Formula; Space group; Theory; K0 [GPa]
Bi2S; P-3m1, #164; r²SCAN+D4; 35